Calculated properties

compound; symmetry; system; observed; method; remark; result
GaAs: the GaAs(110) surface with 1 O, 1 S and 2 H added, structure ab40af; -; -; -; PBEsol; -; ΔE vs. initial structure -1.34 eV
Pd3In5; No. 166; -; -; r2SCAN meta-GGA; -; "crystal density 8.95 g/cm3; formation energy ΔE_cp relative to the most competing phases 18 meV/atom; atomisation energy per atom 3.54 eV/atom; density of states at the Fermi level 0.36 per eV per atom"
CsMgCl3; P63/mmc; (11-20) surface; -; r2SCAN+rVV10; -; surface formation energy 0.28 J/m²
Zr3Mn3BAs2; No. 189; -; -; r2SCAN meta-GGA; -; mean atomic volume 15.7 Å3/atom
Pt2HgIn; No. 139; -; -; DFT (PBE); -; net magnetization 0.00 Bohr magnetons per atom
Ra5Cl2F8; No. 160; -; -; r2SCAN meta-GGA; -; heat of formation -3.80 eV/atom
YPb3 (221) surface; No. 221; -; -; DFT (PBE); -; surface formation energy 0.43 J/m²
Al2O3: α-Al2O3 with 1 C, 1 Mg and 2 H added, and 2 Al removed, in charge state +2, structure 231de5; -; -; -; PBEsol; -; ΔE vs. initial structure 0.02 eV
TlCl3 (thallium(III) chloride); No. 63; (010) slab; -; r2SCAN+rVV10; -; ionization potential 8.05 eV
Ag(100)|MgO|NiO|ZnO at +0.3% strain; -; -; -; PBE+U; -; "work function (WF) 3.55 eV; ordering energy ΔE 70.8 meV; ideal work of separation 0.370 J/m²"
Ru: the Ru(0001) surface with 1 C and 1 O added, structure 9d2678; -; -; -; r2SCAN meta-GGA; -; ΔE vs. initial structure -1.48 eV
equimolar monolayer of CH3, hydrogen and iodine on the silicon (111) surface under a strain of −1.7%; -; -; -; DFT (PBEsol); -; energy of grafting -0.158 eV per site
CsRh2Sb2; I4/mmm; -; -; r2SCAN meta-GGA; -; "crystal density 6.89 g/cm3; formation energy ΔE_cp relative to the most competing phases -72 meV/atom; atomisation energy per atom 3.91 eV/atom; density of states at the Fermi level 0.30 per eV per atom"
BaMo2As2; Immm; -; -; r2SCAN meta-GGA; -; heat of formation -0.63 eV/atom
Σ11(113) GB in Al with two segregated C atoms; -; -; -; DFT (PBE); -; "grain boundary energy -0.288 J/m²; energy of segregation -0.595 eV per solute; segregation energy of the most weakly bound segregant -0.682 eV; excess volume per GB area ΔV/A 0.288 angstrom"
Cs2SnBrF5; I4mm; -; -; r2SCAN+rVV10; -; mean atomic volume 22.3 Å3/atom
Sr–O in GaN; -; -; -; HSE06 momentum matrix elements and transition energies; -; radiative electron capture rate constant 2.06 10⁻¹³ cm³/s
Li2MgGeO4; Pmn21; -; -; r2SCAN meta-GGA; -; "crystal density 3.38 g/cm3; formation energy ΔE_cp relative to the most competing phases -14 meV/atom; atomisation energy per atom 4.87 eV/atom"
Ba3Cu2Au2; Immm; -; -; DFT (PBE); -; "crystal density 6.99 g/cm3; atomisation energy per atom 3.07 eV/atom; density of states at the Fermi level 0.67 per eV per atom"
Ti/GaP(110) interface with an interlayer of 3 atomic layers of Si; -; -; -; PBE; -; "energy barrier for electrons 1.47 eV; log10 of the gap-state density at midgap 13.18 per eV and cm²; ideal work of separation 2.78 J/m²"
LaCoSb2 (110) surface; No. 129; -; -; r2SCAN+rVV10; -; surface formation energy 1.25 J/m²
MnP-type tungsten phosphide; No. 62; -; density 12.06 g/cm³ (MnP type, direct density measurement); DFT (PBEsol); -; "crystal density 12.50 g/cm3; density of states at the Fermi level 0.40 per eV per atom"
BaZr2S4; I4/mmm; -; -; r2SCAN+rVV10; -; "crystal density 4.46 g/cm3; formation energy ΔE_cp relative to the most competing phases 49 meV/atom; atomisation energy per atom 5.83 eV/atom; density of states at the Fermi level 0.19 per eV per atom"
CuIn2Se3I; No. 8; -; -; HSE06+D3; -; net magnetization 0.00 Bohr magnetons per atom
ThOsSi; No. 62; -; -; r2SCAN meta-GGA; -; "crystal density 12.99 g/cm3; formation energy ΔE_cp relative to the most competing phases 22 meV/atom; atomisation energy per atom 6.93 eV/atom; density of states at the Fermi level 0.15 per eV per atom"
Pd3BiH; No. 221; -; -; r2SCAN+rVV10; -; calculated band-gap energy 0.00 eV
IrBe; Pm-3m; (100) surface, another cut; -; r2SCAN meta-GGA; -; electron work function 4.67 eV
TlCuWSe4; No. 82; -; -; r2SCAN+rVV10; -; calculated min. direct gap 1.57 eV
CdTe, doped with 10^17.2 cm⁻³ P, grown at 1000 °C with anion share 0.1; -; -; -; r2SCAN; in holes, at the solubility limit; common logarithm of the doping limit per cubic centimetre 20.01
threefold F in ZrO2 at Δμ(O) = −1.6 eV; -; -; -; HSE06 hybrid DFT; -; "photoionization energy of the first trapped electron 0.000 eV; E_b 0.000 eV"
Li2ZnCl4; Fd-3m; -; -; r2SCAN meta-GGA; -; "self-trapping energy for holes 0.88 eV; separation between the STH level and the top of the valence band 2.69 eV"
dilute solid solution of tin in iridium at 800 °C; -; -; -; LDA; -; "migration barrier for solute–vacancy exchange 0.756 eV; ν_0 2.63 THz; solute tracer diffusion activation energy 3.73 eV; log10 solute diff. coeff. (cm2/s) -20.27"